Simulation summary

HSE06 predicts that near-interfacial N_i defect in an a-HfO2/a-In3GaZn2O8 stack (0.6 Å into the amorphous In3GaZn2O8 from interface 2, bonded to 2 O at charge +3, bonded to 2 Hf + 1 In + 1 O at charge -1) (remark: one site in one model; the glass itself may hold the carrier; includes a wider rearrangement of the stack; not converged with the cell's size; this method missed its lab check) has an unrelaxed trap level (+1 → +2, initial-state geometry) above the valence band top of amorphous In3GaZn2O8 of 0.64 eV, a reorganisation energy released in charge state +2 after vertical charge transition from +1 of 1.29 eV and a mass-weighted structural difference between the equilibrium geometries in charge states +2 and +1 of 5.0 amu^½ Å.